Calculated properties

With RPBE on rescaled r2SCAN geometries, we obtain for an extra Cl atom in amorphous Ti42Si8N50 (in one cell, at the highest saddle of the easiest endless path, with nearby atoms Si 2.08, Ti 2.35, Ti 2.67, Ti 2.73 Å away, without zero-point energy) (remark: not checked against measurements; the glass itself settled at a saddle, which makes this unsure; for H in metallic glasses such barriers are mostly above the measured ones; a learned potential made the glass) an activation energy for permeation per atom relative to Cl₂ gas of 2.07 eV.